Computed values

r2SCAN run on Sn2S3Se, Bi substituting for Se in a sheet, 1 in 6 (remark: doubtful) finished: conduction band minimum below the vacuum level = 5.79 eV
SevenNet-0 (machine-learned potential) run on VAs4 [C2/c, monoclinic] finished: volume per atom = 19.5 A^3/atom